DFT results

NaAc3GeTe3 (I4132) | r²SCAN+rVV10 | volume 36 Å³/atom